Simulation summary

According to DFT (r2SCAN), Tl2PbMnO6 (R3) has an electrons per atom (filled shells, Pb 6p) of 0.9, a band centre from the valence band top (filled shells, Pb 6p) of -3.89 eV, an electrons per atom (filled shells, Mn 3d) of 4.8, a band centre from the valence band top (filled shells, Mn 3d) of -3.57 eV, an electrons per atom (filled shells, O 2p) of 4.9 and a band centre from the valence band top (filled shells, O 2p) of -3.10 eV.

According to hybrid DFT (HSE06), TlAgZrF6 (P312) has a calculated band gap of 5.38 eV.

According to DFT (r2SCAN), AcCuIrO5 (P-1) has a calculated least direct gap of 0.32 eV.

According to DFT (r2SCAN), MgFe4As12 (Im-3) has a mean Bader charge (Mg) of 1.62 e, a mean Bader charge (Fe) of 0.34 e and a mean Bader charge (As) of -0.25 e.

At the DFT (r2SCAN) level, Gd2Zr2O5Se2 (I4/mmm) shows a mean spins with what they induce (Gd) of 7 μB.

At the DFT (r2SCAN) level, CaLa2Rh4Sb3 (P-4m2) shows a states at the Fermi level per eV per atom of its element (Ca 3d) of 0.19, a states at the Fermi level per eV per atom of its element (La 5d) of 0.54, a states at the Fermi level per eV per atom of its element (La 4f) of 0.081, a states at the Fermi level per eV per atom of its element (Rh 4d) of 0.53, a states at the Fermi level per eV per atom of its element (Sb 5s) of 0.026 and a states at the Fermi level per eV per atom of its element (Sb 5p) of 0.33.

According to hybrid DFT (HSE06), K2InGaF6 (R-3) has a calculated least direct gap of 4.78 eV and a calculated band gap with spin-orbit coupling of 4.51 eV.

According to DFT (r2SCAN), LaYRu2Ga2 (P-3m1) has a states at the Fermi level per eV per atom of its element (La 5d) of 0.54, a states at the Fermi level per eV per atom of its element (La 4f) of 0.072, a states at the Fermi level per eV per atom of its element (Y 4d) of 0.47, a states at the Fermi level per eV per atom of its element (Ru 4d) of 0.62, a states at the Fermi level per eV per atom of its element (Ga 4s) of 0.040 and a states at the Fermi level per eV per atom of its element (Ga 4p) of 0.49.